amorphous SnO2, reaction Sn-O + CH3OH → Sn-OCH3 + H-O of one molecule with one Sn-O bond, at one 1.93 Å bond picked for a low transition state, with the attacked Sn bonded to 5 O, and the leaving O to 2 Sn at an angle of 141° to the bond
functional: r2SCAN+rVV10
remark: a learned potential made the glass; other bonds change too
ZPVE contribution to the reactant-complex energy (w.r.t. the infinitely separated molecule and glass): 0.19 eV